| Formula | Space group | Theory | Remark | Result |
|---|---|---|---|---|
| Ti5Si5Se4S | P4/n | r²SCAN | - | magnetization M 0.0 μB per atom |
| orthorhombic BaMgSe$_{2}$ (101) surface | #62 | r²SCAN | - | surface formation energy 0.4 J m⁻² |
| tetragonal Y$_{2}$CrO$_{6}$ | #134 | HSE06 | - | calculated VBM–CBM gap 3.6 eV |
| orthorhombic BaY$_{4}$Ga$_{5}$ | #51 | r2SCAN+rVV10 | the magnetic order is undecided | maximum magnetic moment on an individual atom 0.10 μ_B; magnetisation μ$_{0M}$ 0.03 T; magnitude of the spin polarization at the Fermi level 29 % |
| BiAsSe | Pnma | r2SCAN+rVV10 | - | mean atomic volume 26 Å3/atom |
| triclinic GeW$_{9}$O$_{30}$ | #2 | r2SCAN+U | - | ΔE$_{f}$ -2.0 eV atom⁻¹ |
| rhombohedral Rb$_{2}$Ba$_{2}$Ca$_{3}$H$_{12}$ | #148 | r²SCAN | - | magnetization M 0.0 μB per atom |
| monoclinic BiMg$_{15}$ScSi$_{7}$O$_{32}$ | #8 | r2SCAN0 | - | magnetization M 0.0 μB per atom |
| rhombohedral Lu$_{2}$Mg$_{2}$Si$_{2}$Te | #166 | r2SCAN+rVV10 | - | mean atomic volume 24 Å3/atom |
| rhombohedral NaLa$_{4}$In$_{2}$N$_{3}$ | #166 | r²SCAN | - | mean atomic volume 24 Å3/atom |
| monoclinic TlRh$_{2}$O$_{4}$ | #11 | r²SCAN | - | ΔE$_{f}$ -0.9 eV atom⁻¹ |
| hexagonal MgNi$_{3}$B$_{2}$ | #180 | r²SCAN | - | ρ 6.27 g/cm3; formation energy with respect to competing phases -119 meV per atom; cohesive energy of the solid 5.05 eV atom⁻¹; electronic DOS g(E$_{F}$) 0.21 per eV per atom |
| rhombohedral Ni$_{2}$Pt$_{2}$H | #166 | r²SCAN | the magnetic order is undecided | maximum magnetic moment on an individual atom 0.55 μ_B; magnetisation μ$_{0M}$ 0.31 T; magnitude of the spin polarization at the Fermi level 40 %; energy gain of the FM state over the most stable alternative spin configuration 0.0 meV per magnetic atom |
| trigonal Ca$_{12}$TcIr$_{11}$ | #162 | r²SCAN | - | mean atomic volume 24 Å3/atom |
| triclinic LiAg$_{3}$Mg$_{4}$Zn$_{4}$Al$_{4}$O$_{16}$ | #1 | r²SCAN | - | ΔE$_{f}$ -2.3 eV atom⁻¹ |
| cubic tin ditelluride (100) surface | #205 | r²SCAN | - | surface formation energy 0.1 J m⁻² |